First-principles data

monoclinic zirconium(IV) oxide [P2<sub>1</sub>/c, monoclinic], pair made of a C dopant on an O site and a Cl dopant on an O site, global-minimum configuration found for each charge state by HSE06 (remark: the supercell may bias an open shell's anisotropy; unreliable, as a carrier is only weakly bound; a charge isn't stable at this strain; not checked against measurements) -> formation enthalpy change of the defect in charge state -2 with -2% equibiaxial strain in the (001) plane, Fermi energy at the valence-band edge 980 meV
4H-carborundum, pair made of a F dopant on a C site and a Sc dopant on a Si site, global-minimum configuration found for each charge state by HSE06 (remark: a charge isn't stable at this strain; not checked against measurements) -> formation enthalpy change of the defect in charge state +1 with -2% equibiaxial strain in the (001) plane, Fermi energy at the valence-band edge 643 meV
β-trisilicon tetranitride, pair made of a C dopant on a Si site and a Ti dopant on a Si site, global-minimum configuration found for each charge state by HSE06 (remark: the supercell may bias an open shell's anisotropy; it may have changed its form; not checked against measurements) -> formation enthalpy change of the defect in charge state -1 with -2% equibiaxial strain in the (001) plane, Fermi energy at the valence-band edge -218 meV
m-hafnium(IV) oxide, pair made of a Ba dopant on a Hf site and a Nb dopant on a Hf site, global-minimum configuration found for each charge state by HSE06 (remark: it may have changed its form; not checked against measurements) -> formation enthalpy change of the defect in charge state -1 with -2% equibiaxial strain in the (001) plane, Fermi energy at the valence-band edge 624 meV